pristine TiN(100), reaction CoCp(CO)2 → Co(CO)2* + C5H5* (CoCp(CO)2 = dicarbonyl(cyclopentadienyl)cobalt), simulation cell cross-section 1.16 nm² | r2SCAN+rVV10 (remark: the saddle may be that of another motion) | net Bader charge of the reacting Ti atom at the TS 1.87 e | net Bader charge of the reacting N atom at the TS -1.71 e | net Bader charge of the reacting Co atom at the TS 0.34 e